Simulation summary

α-cristobalite SiO2(101) with 4.9 single silanols per nm², band of the Si-O stretch of OH bonded to Si (mixed with the motion of the slab's own bonds; one mode per cell) at the reacting site before the step O-HfCl3* + H → O-HfCl2* + HCl (earlier: HfCl4 binds at O-H and loses Cl as HCl), 1.6 nm² cell
functional: DFT-PBEsol
remark: not checked against measurements
surface-normal component of the infrared intensity per cell: 17 km/mol